DFT results

| Formula | Space group | Case | Functional | Result | lab value |
|---|---|---|---|---|---|
| MoWSe2Te2 | Cm, #8 | - | MS2 | direction-averaged hole mass mh (harmonic mean) 1.764 m₀ | - |
| AlSb | Cm, #8 | - | PBEsol | lattice parameter a 13.23 angstrom; b lattice parameter 3.156 angstrom; cell length c 7.428 angstrom; theoretical density 5.072 g/cm³; ⟨dNN⟩ 2.749 angstrom; angle between the a and c axes of the conventional cell 109.6 degrees | AlSb (sphalerite, F-43m): density = 4.218 g/cm³ |
| BiSeBr | P3m1, #156 | two-dimensional crystal, 2 monolayers | HSE06+BSE | binding energy E_bind of the lowest momentum-direct exciton 0.356 eV; optical gap (lowest bright exciton) 1.800 eV | - |
| SnSi2Ge3 | Pm, #6 | neutral Ge on the Si site (site 2 of 4), calculated in a cell of 24 atoms | HSE06 | calculated max. energy gap near EF 0.699 eV; calculated occupied-unoccupied gap 0.699 eV | - |